Task: estimate the SevenNet-0 (machine-learned potential) result for ordered In$_{0.375}$Ga$_{0.25}$Al$_{0.375}$N (No. 156) (uniaxial strain ε = -2.4% along [11$\bar{2}$0]).
Answer: V/N 12.7 Å^3/atom